DFT (r2SCAN) run on Ti2CrIr2AuAl2 (P-4m2) finished: unscreened plasma energy of free electrons = 3.08 eV, least unscreened plasma energy over polarisations = 3.00 eV, lowest plasmon = 18.84 eV, sunlight absorbed by an opaque piece = 48 %, daylight through a 10 nm film = 21 %, width of hyperbolic range = 0.00 eV
DFT (r2SCAN) run on SrPt3Ge (Cmcm) finished: unscreened plasma energy of free electrons = 2.78 eV, least unscreened plasma energy over polarisations = 2.47 eV, lowest plasmon = 12.67 eV, plasmonic quality −ε1/ε2 at 633 nm = 0.08, sunlight absorbed by an opaque piece = 43 %, daylight through a 10 nm film = 25 %
DFT (r2SCAN) run on Nb5Mo3 (P4/mmm) finished: unscreened plasma energy of free electrons = 7.23 eV, least unscreened plasma energy over polarisations = 6.29 eV, lowest plasmon = 11.01 eV, plasmonic quality −ε1/ε2 at 633 nm = 0.12, sunlight absorbed by an opaque piece = 32 %, daylight through a 10 nm film = 16 %
DFT (r2SCAN) run on Sc2CrCo3 (P63/mmc) finished: unscreened plasma energy of free electrons = 2.68 eV, least unscreened plasma energy over polarisations = 2.03 eV, lowest plasmon = 9.33 eV, plasmonic quality −ε1/ε2 at 633 nm = 0.10, sunlight absorbed by an opaque piece = 40 %, daylight through a 10 nm film = 20 %